First-principles data

[HSE06 on r2SCAN+rVV10 geometries] AlN in the flat-layer P6_3/mmc-type hexagonal structure (planarity imposed), with Mg on 16.7% and Zr on 16.7% of cation sites, lattice-matched in plane to wurtzite (0001), biaxially strained by +3%, one SQS supercell (Al32Mg8Zr8N48) (remark: not checked against measurements): energy above the wurtzite film = 87.6 meV per formula unit